DFT results

[HSE06 hybrid DFT] m-zirconia, Au_Zr defect, charge -2, spin 1/2, about C1 symmetry, nucleus: Au with 4 O at 2.06 to 2.22 Å, part of the defect and with the most spin (remark: transition-metal guests' couplings missed their lab check; the orbital term is left out, and may be large): ¹⁹⁷Au hyperfine A-tensor eigenvalue closest to zero = -168 MHz, intermediate-magnitude principal value of the ¹⁹⁷Au hyperfine tensor = -176 MHz, A(¹⁹⁷Au) principal value (largest in magnitude) = -249 MHz, ¹⁹⁷Au isotropic hyperfine constant, core-polarization contribution = -99.7 MHz
[HSE06 hybrid DFT] silicon (Si), nearest-neighbor Au_Si–Se_Si pair, charge +1, spin 1, about C3v symmetry, nucleus: Au with 3 Si at 2.40 Å and 1 Se at 2.74 Å, part of the defect and with the most spin (remark: transition-metal guests' couplings missed their lab check; the ground state is unsure; the orbital term is left out, and may be large): ¹⁹⁷Au hyperfine A-tensor eigenvalue closest to zero = -43.1 MHz, intermediate-magnitude principal value of the ¹⁹⁷Au hyperfine tensor = -43.1 MHz, A(¹⁹⁷Au) principal value (largest in magnitude) = -77.3 MHz, ¹⁹⁷Au isotropic hyperfine constant, core-polarization contribution = -3.84 MHz